## CuNiO2 (C2/c)
MS-PBEl results
computed E_gap: 0.0 eV
experiment: CuNiO2 (phase not stated): band gap = 2.4 eV (sol-gel film on p-Si)

## ordered Ba0.5Ca0.5Si2 (P6/mmm)
WC results
DOS within ~0.4 eV of EF: 0.496 states/eV per atom

## Fe7Ir (P4/mmm)
PET-OMat-S (machine-learned potential) results
V/N: 12 Å^3/atom

## Sn2GeSiN4 (I-42m)
hybrid DFT (HSE06) results
computed E_gap: 0.0 eV